First-principles data

## Co (P6_3/mmc), self-supporting film (orientation (11-20), thickness 0.74 nm), 6 ML thick
RPBE on rescaled PBEsol geometries results
maximum magnetic moment per atomic site: 1.91 μB
min. on-site moment μ_min (negative if antiparallel to μ_max): 1.66 μB
summed site magnetic moments Σm_i per 12-atom cell: 21.08 μB